the reaction Ir(MeCp)(cod)* → Ir(cod)* + (MeCp)* on Ir(211) precovered with 1.1 (MeCp) per nm², 1.82 nm² cell, cod: 1,5-cyclooctadiene | RPBE//rev-vdW-DF2 (remark: it binds differently on the clean surface) | change in transition-state energy from the clean surface, with both energies relative to the gas 0.93 eV
reaction Rh(MeCp)(chd)* + O* → Rh(cyclo[CH2CHCHCHCHCH])(MeCp)* + OH* on Rh(111) precovered with 7.6 O per nm², 1.57 nm² cell, chd: 1,3-cyclohexadiene | optB88-vdW//rev-vdW-DF2 (remark: the same calculation in rev-vdW-DF2 missed its lab check on clean surfaces' barriers; the layer has a lower arrangement that the search missed; the layer rearranges into a higher form than its reference, and a lower one may exist; the search may have missed a lower arrangement of the layer; it binds differently on the clean surface; the clean surface's cell may differ in width) | change in transition-state energy from the clean surface, with both energies relative to the gas 0.27 eV